Computed values

* Sr4ZnIr3O12 (P-1): r2SCAN G-modulus 64 GPa, Young's modulus (Y) 170 GPa